Calculated properties

amorphous InGaZnO4 cooled from the melt at 270 K/ps, O atom (neighbours Zn at 2.00 Å (which has 4 O), Ga at 2.00 Å (5 O), In at 2.12 Å (6 O), Zn at 2.22 Å (4 O)), sample from quench run 4, no defects, structurally rearranged to lower energy, line broadening of 1 eV, absolute energy scale set by the measured peak of ZnO by r²SCAN with half a core hole (remark: such values missed their lab check; a learned potential made the glass) -> onset of the O K-edge absorption (where the cross-section reaches 0.25 Mb) 531.62 eV, centroid of the O K-edge absorption (over 528 to 548 eV) 538.70 eV, peak energy of the O K-edge absorption (1st of 2 peaks) 534.9 eV, peak energy of the O K-edge absorption (2nd of 2 peaks) 539.6 eV